Calculated properties

* cubic Nb3Al (triniobium aluminide) [Pm-3n, No. 223]: RPBE on rescaled r2SCAN geometries bulk density of states at the Fermi energy 1.91 states/(eV atom)